1. Cu₅Ca (space group P6/mmm, No. 191): DFT-r2SCAN room-temperature resistivity 5.9 μΩ·cm
2. CuFeSb (space group P4/nmm, No. 129): DFT-PBEsol room-temperature resistivity 21.0 μΩ·cm